Computed values

single Cu adatom on a WSe₂ monolayer, unreacted with the surface
functional: r2SCAN+rVV10
remark: this method missed its lab check
adatom binding energy E_b, free-atom reference (positive = bound): 1.32 eV

bare amorphous Al₂O₃ surface, ligand transfer O* + Hacac → O-H* + acac*, which hands acac to a top Al atom (originally bonded to 3 O), 1.11 nm² cell
functional: r2SCAN+rVV10
remark: not checked against measurements; no saddle was found; one patch of a glass that a learned potential made; the barrier from the intact adsorbed state is unknown
activation barrier relative to the initial state: 0.00 eV

the gas-phase dissociation SiMe2(NC4H8) → SiMe(NC4H8) + CH3, ligand: pyrrolidino
functional: PBE0-D3(BJ)//ωB97X-D3(BJ)
remark: not checked against measurements
BDE(0 K): 2.17 eV

unsupported (111) nanosheet comprising 5 cationic layers of m-Hf₀.₅Zr₀.₅O₂ (P21/c), Hf and Zr in alternate planes, with 1 × (O added as a peroxide) on each face per 49 Å² cell
functional: r2SCAN+rVV10
remark: the same calculation in HSE06 missed its lab check; the k-mesh can miss a band edge
ionization energy from the bulk VBM at the surface with the higher vacuum level: 7.56 eV
ionisation potential from the bulk valence band maximum at the lower-vacuum-level face: 7.47 eV

a 5-atom Ni cluster on Ag(111), lowest form found, unreacted with the surface
functional: RPBE
remark: the same calculation in r2SCAN+rVV10 missed its lab check
average adatom–adatom binding energy per atom of the cluster, isolated-adatom reference (positive = attractive): 0.84 eV
dissociation energy for loss of one atom as an isolated adatom: 1.21 eV
formation energy per metal atom (reference: bulk metal): 1.24 eV
per-atom atomization energy of the supported cluster, to free atoms and the bare surface: 2.89 eV
E_3 + E_2 − E_N (adsorbed clusters, N the total number of atoms): 1.62 eV

gas-phase reaction MoOF4 + SiH(NH2)3 → MoH(O)F3 + SiF(NH2)3, second reactant: a molecular model of a hydride on nitride; surface modeled: silicon nitride
functional: transition-state theory with Eckart tunneling on PW6B95-D3(BJ)//ωB97X-D3(BJ)
remark: not checked against measurements; another of the model's groups binds in the highest saddle, which may lie too low
log10 k at 100 °C (high-pressure limit, k in cm³ molecule⁻¹ s⁻¹): -17.5
log10 k at 200 °C (high-pressure limit, k in cm³ molecule⁻¹ s⁻¹): -17.3
log10 k at 300 °C (high-pressure limit, k in cm³ molecule⁻¹ s⁻¹): -17.1
log10 k at 400 °C (high-pressure limit, k in cm³ molecule⁻¹ s⁻¹): -17.0

hydrogenated amorphous silicon carbon nitride (SiCN:H) with 21 at.% H (model composition Si₄₆N₃₂C₂₆H₂₈), one H2 molecule
functional: r2SCAN on r2SCAN+rVV10 geometries
remark: not checked against measurements; the glass is a bond-switching model; for the intact gas, which may also react with the glass
energy barrier for permeation from the gas phase to the highest saddle point on the most favourable path through the glass, median across 5 simulation cells: 0.95 eV
median diffusion activation energy E_D (5 cells, maximum along the most favourable pathway through the glass, measured from the most stable site): 0.97 eV

gas-phase reaction ZrCp(NH2)3 → ZrCp(NH2)2 + NH2
functional: a collision-limit estimate on ωB97M(2)//PBE0-D3(BJ)
remark: not checked against measurements
log₁₀ of the upper-bound high-pressure-limit rate coefficient in s⁻¹ at 200 °C: -25.1
log₁₀ of the upper-bound high-pressure-limit rate coefficient in s⁻¹ at 300 °C: -17.5
log₁₀ of the upper-bound high-pressure-limit rate coefficient in s⁻¹ at 400 °C: -12.2

amorphous InGaZnO4 of low density (5.53 g/cm³), O atom (bonded to 3 In and 1 Zn; 3.87 Å from the defect) at an O vacancy holding one H (charge +1; as H on metal; the missing O was bonded to 2 In and 1 Ga; nearest metals Ga at 2.0 Å, In at 2.1 Å, In at 2.7 Å, Ga at 3.0 Å and Zn at 3.3 Å)
functional: HSE06 on r2SCAN geometries
remark: such values missed their lab check; a learned potential made the glass
¹⁷O C_Q: 2.31 MHz

non-crystalline In–Ga–Zn oxide with [In]:[Ga]:[Zn] = 5:1:6, O atom (neighbours Ga at 1.83 Å (which has 4 O), Zn at 1.96 Å (4 O), In at 2.04 Å (5 O)), defect-free, quenched sample 1, 1 eV broadening, energy scale calibrated to ZnO's measured peak
functional: LAK with a full core hole on r2SCAN geometries
remark: such values missed their lab check; a learned potential made the glass
O K-edge XANES onset energy at σ = 0.25 Mb: 532.06 eV
absorption-weighted mean photon energy ⟨E⟩ at the O K edge from 528 to 548 eV: 538.56 eV
E_peak (O K-edge XAS, peak 1 of 2): 533.6 eV
O K-edge XAS peak position (peak 2 of 2): 537.2 eV

thermal ALD of Ru on Ru(0001) from Ru(cymene)(tmm), then N2H4, doses: 10 Pa for 2 s then 100 Pa for 10 s, with 5 s purges, cymene: p-cymene, tmm: trimethylenemethane
functional: a mean-field microkinetic model on rev-vdW-DF2 (worse than guessing on published processes)
remark: this model missed its lab check; the model has no sink for the precursor's carbon, so any that stays limits growth; no sign that the precursor is stable; rests on which adsorbates are assumed to crowd each other; the precursor may go on decomposing, so the real window may end far lower; the film may be impure
atomic layer deposition window, upper temperature (scanned 50–400 °C): 400 °C

the second transition state in the aqueous cleavage of the Si-Si bond of Si(SiH3)2(OH)-SiH3 (a cluster model of silicon) by NH3, 3 further explicit waters, etchant at 1 mol/L, direct path with no adduct; at this point: H transfer
functional: ωB97M-V/SMD//B3LYP-D4
charge of the central Si in Knizia's intrinsic atomic orbital scheme: 0.96 e
net atomic charge of the leaving Si from IAO population analysis: -0.03 e